DFT results

silver hexafluoroarsenate (space group R-3m) | hybrid DFT (HSE06) | computed E_g^dir 5.34 eV
Ba3Pb2Pa2O12 (space group P4/mmm) | DFT (r2SCAN) | magnetic moment 0.0 μB/atom
Sr2MnReO6 (space group Fm-3m) | r2SCAN+U | largest site-resolved magnetic moment 4.10 Bohr magnetons | magnetization 0.36 T | unsigned degree of spin polarisation at E_F 100 % | energetic preference for ferromagnetism over the lowest-lying alternative ordering 101 meV per magnetic atom [measured: Sr2MnReO6 (double perovskite, P21/c): saturation moment per atom 0.28 μB (4.2 K, at 5 T)]
AuSeBr (space group P21/c) | r2SCAN+D4 | layer exfoliation energy 11.7 meV/Å² | electron affinity (EA) of the free-standing layer 6.11 eV
Rb2O2 (space group Cmce) | DFT (r2SCAN) | magnetic moment 0.0 μB/atom
Ta3V3IrAu (space group R3) | DFT (r2SCAN) | calculated density 14.37 g/cm3 | atomization energy per atom 6.34 eV/atom | density of states at the Fermi level 0.78 per eV per atom
LiVMoCl6 (space group P312) | r2SCAN+U | magnetic moment 0.0 μB/atom
BaZnOTe (space group P3m1) | HSEsol | magnetic moment 0.0 μB/atom